First-principles data

Experiment gives LaPt3Si (P4mm) a superconducting temperature of 0.6 K. Within isotropic Eliashberg theory in r²SCAN, LaPt3Si (P4mm) is found to have a superconducting temperature by isotropic Eliashberg theory in r2SCAN of 1.6 K.

hexagonal CuNiSr2 (P6_3/mmc) was studied in isotropic Eliashberg theory in r²SCAN, where its superconducting temperature by isotropic Eliashberg theory in r2SCAN equals 0.0 K.